formula	system	method	remark	result
bare tungsten(110)	pentakis(dimethylamido)tantalum adsorbed on a full inhibitor layer of butanethiol (bound by BuSH → C4H9* + S* + ½ H2; 2.7 per nm²), in-plane cell area 1.48 nm²	transition-state theory on rev-vdW-DF2//r2SCAN+rVV10	not checked against measurements; with estimated vibrations	Arrhenius activation energy of molecular desorption (250 °C) 0.71 eV; log10 of the rate constant of molecular desorption in s⁻¹ (150 °C) 11.2; log10 of the rate constant of molecular desorption in s⁻¹ (250 °C) 12.8
bare ruthenium(0001)	tricarbonyl(trimethylenemethane)ruthenium adsorbed on a full inhibitor layer of benzaldehyde (bound by benzaldehyde → C7H5O* + ½ H2; 2.5 per nm²), less one molecule per cell,, in-plane cell area 1.57 nm²	transition-state theory on optB88-vdW//r2SCAN+rVV10	not checked against measurements; it binds more strongly between the inhibitors; with estimated vibrations	Arrhenius activation energy of molecular desorption (250 °C) 0.75 eV; log10 of the rate constant of molecular desorption in s⁻¹ (150 °C) 8.6; log10 of the rate constant of molecular desorption in s⁻¹ (250 °C) 10.3; log10 of the rate constant of molecular desorption in s⁻¹ (350 °C) 11.5
amorphous Si3N4 with 4.3 NH2 and 4.3 NH per nm²	Mo(CO)6 adsorbed on a full inhibitor layer of methanesulfonic acid (bound by MeSO3H + NH2* → CH3SO3* + NH3; 3.4 per nm²), 1.16 nm² cell	transition-state theory on ωB97M-V//r2SCAN+rVV10	not checked against measurements; one patch of a glass that a learned potential made; the slab has a lower form; with estimated vibrations	Arrhenius activation energy of molecular desorption (250 °C) 0.62 eV; log10 of the rate constant of molecular desorption in s⁻¹ (150 °C) 9.0; log10 of the rate constant of molecular desorption in s⁻¹ (250 °C) 10.5; log10 of the rate constant of molecular desorption in s⁻¹ (350 °C) 11.4
amorphous MoO3 with 4.1 OH/nm² (model of the native oxide on Mo)	MoO2Cl2 adsorbed, in-plane cell area 1.46 nm²	transition-state theory on ωB97M-V//r2SCAN+rVV10	not checked against measurements; one patch of a glass that a learned potential made	Arrhenius activation energy of molecular desorption (250 °C) 0.58 eV; log10 of the rate constant of molecular desorption in s⁻¹ (150 °C) 10.6; log10 of the rate constant of molecular desorption in s⁻¹ (250 °C) 12.0; log10 of the rate constant of molecular desorption in s⁻¹ (350 °C) 12.9
non-crystalline HfO2 with 6.7 surface OH groups per square nanometer	(cyclopentadienyl)tris(dimethylamido)hafnium adsorbed on a full inhibitor layer of methanethiol (bound by MeSH + OH* → CH3S* + H2O; 3.3 per nm²), less one molecule per cell,, in-plane cell area 1.19 nm²	transition-state theory on HSE06-D3(BJ)//r2SCAN+rVV10	not checked against measurements; one patch of a glass that a learned potential made; with estimated vibrations	Arrhenius activation energy of molecular desorption (250 °C) 1.39 eV; log10 of the rate constant of molecular desorption in s⁻¹ (150 °C) 2.5; log10 of the rate constant of molecular desorption in s⁻¹ (250 °C) 5.7; log10 of the rate constant of molecular desorption in s⁻¹ (350 °C) 7.9
pristine (100) surface of TiN	MoOF4 adsorbed on a full inhibitor layer of aniline (bound by aniline → C6H6N* + ½ H2; 4.5 per nm²), in-plane cell area 1.78 nm²	transition-state theory on optB88-vdW//r2SCAN+rVV10	not checked against measurements; the adsorbed precursor is ionized, so this holds only at about one per cell; with estimated vibrations	Arrhenius activation energy of molecular desorption (400 °C) 0.75 eV; log10 of the rate constant of molecular desorption in s⁻¹ (250 °C) 8.7; log10 of the rate constant of molecular desorption in s⁻¹ (400 °C) 10.3; log10 of the rate constant of molecular desorption in s⁻¹ (550 °C) 11.3
methylated amorphous SiO2 with 2.8 × 10¹⁴ Si-CH3/cm² and 1.4 × 10¹⁴ OH/cm² (SiOCH model)	bis(cyclopentadienyl)dihydridomolybdenum adsorbed, in-plane cell area 1.45 nm²	transition-state theory on r2SCAN+rVV10	not checked against measurements; one patch of a glass that a learned potential made; the slab may have a lower form	Arrhenius activation energy of molecular desorption (250 °C) 0.76 eV; log10 of the prefactor of molecular desorption in s⁻¹ (250 °C) 17.2; log10 of the rate constant of molecular desorption in s⁻¹ (150 °C) 8.1; log10 of the rate constant of molecular desorption in s⁻¹ (250 °C) 9.9; log10 of the rate constant of molecular desorption in s⁻¹ (350 °C) 11.0; log10 of the rate constant of molecular desorption in s⁻¹ (450 °C) 11.8
non-crystalline Al2O3 with 7.2 surface OH groups per square nanometer	MoCl5 adsorbed on a full inhibitor layer of pyrrole (bound by pyrrole + OH* → C4H4N* + H2O; 2.7 per nm²), in-plane cell area 1.11 nm²	transition-state theory on r2SCAN+rVV10	not checked against measurements; one patch of a glass that a learned potential made; the slab has a lower form; with estimated vibrations	Arrhenius activation energy of molecular desorption (400 °C) 1.41 eV; log10 of the prefactor of molecular desorption in s⁻¹ (400 °C) 19.4; log10 of the rate constant of molecular desorption in s⁻¹ (250 °C) 5.8; log10 of the rate constant of molecular desorption in s⁻¹ (400 °C) 8.8; log10 of the rate constant of molecular desorption in s⁻¹ (550 °C) 10.8
bare C54-TiSi2(001)	HfCl4 adsorbed on a full inhibitor layer of aniline (bound by aniline → C6H6N* + H*; 4.5 per nm²), less one molecule per cell,, 1.57 nm² cell	transition-state theory on optB88-vdW//r2SCAN+rVV10	not checked against measurements; the slab has a lower form; with estimated vibrations	Arrhenius activation energy of molecular desorption (250 °C) 0.71 eV; log10 of the rate constant of molecular desorption in s⁻¹ (150 °C) 9.1; log10 of the rate constant of molecular desorption in s⁻¹ (250 °C) 10.8; log10 of the rate constant of molecular desorption in s⁻¹ (350 °C) 11.9
4H-SiC(0001) surface with one OH group bonded to each topmost Si	bis(ethylcyclopentadienyl)ruthenium adsorbed, in-plane cell area 0.98 nm²	transition-state theory on optB88-vdW//r2SCAN+rVV10	not checked against measurements; on the hexagonally stacked one of this polytype's two terraces	Arrhenius activation energy of molecular desorption (250 °C) 0.92 eV; log10 of the rate constant of molecular desorption in s⁻¹ (150 °C) 6.6; log10 of the rate constant of molecular desorption in s⁻¹ (250 °C) 8.7; log10 of the rate constant of molecular desorption in s⁻¹ (350 °C) 10.1; log10 of the rate constant of molecular desorption in s⁻¹ (450 °C) 11.1
bare Mo(110)	MoOCl4 adsorbed on a full inhibitor layer of ethanol (bound by EtOH → C2H5O* + ½ H2; 5.9 per nm²), less one molecule per cell,, 1.54 nm² cell	transition-state theory on r2SCAN+rVV10	not checked against measurements; the adsorbed precursor is ionized, so this holds only at about one per cell; the reference layer relaxed to a lower form; with estimated vibrations	Arrhenius activation energy of molecular desorption (400 °C) 2.82 eV; log10 of the prefactor of molecular desorption in s⁻¹ (400 °C) 16.6; log10 of the rate constant of molecular desorption in s⁻¹ (250 °C) -10.6; log10 of the rate constant of molecular desorption in s⁻¹ (400 °C) -4.5; log10 of the rate constant of molecular desorption in s⁻¹ (550 °C) -0.7
non-crystalline Ta2O5 with 4.7 surface OH groups per square nanometer	methoxo(methyl)bis(methylcyclopentadienyl)hafnium adsorbed, in-plane cell area 1.27 nm²	transition-state theory on optB88-vdW//r2SCAN+rVV10	not checked against measurements; one patch of a glass that a learned potential made; the adsorbed molecule has a nearly broken bond; the slab has a lower form	Arrhenius activation energy of molecular desorption (250 °C) 1.89 eV; log10 of the rate constant of molecular desorption in s⁻¹ (150 °C) -0.8; log10 of the rate constant of molecular desorption in s⁻¹ (250 °C) 3.5; log10 of the rate constant of molecular desorption in s⁻¹ (350 °C) 6.5; log10 of the rate constant of molecular desorption in s⁻¹ (450 °C) 8.5
bare Cu(111)	HfCl4 adsorbed on a full inhibitor layer of 1,3-dimethylimidazol-2-ylidene (bound by IMe → C5H7N2* + ½ H2; 3.4 per nm²), 1.48 nm² cell	transition-state theory on rev-vdW-DF2//r2SCAN+rVV10	not checked against measurements; the adsorbed precursor has a lower state, perhaps behind a barrier; with estimated vibrations	Arrhenius activation energy of molecular desorption (250 °C) 0.54 eV; log10 of the rate constant of molecular desorption in s⁻¹ (150 °C) 10.4; log10 of the rate constant of molecular desorption in s⁻¹ (250 °C) 11.7; log10 of the rate constant of molecular desorption in s⁻¹ (350 °C) 12.5
adsorbate-free Si(100) with p(2×2) dimer buckling	PCl3 adsorbed, in-plane cell area 1.18 nm²	transition-state theory on HSE06-D3(BJ)//r2SCAN+rVV10	not checked against measurements	Arrhenius activation energy of molecular desorption (250 °C) 1.16 eV; log10 of the rate constant of molecular desorption in s⁻¹ (150 °C) 2.9; log10 of the rate constant of molecular desorption in s⁻¹ (250 °C) 5.6; log10 of the rate constant of molecular desorption in s⁻¹ (350 °C) 7.4; log10 of the rate constant of molecular desorption in s⁻¹ (450 °C) 8.7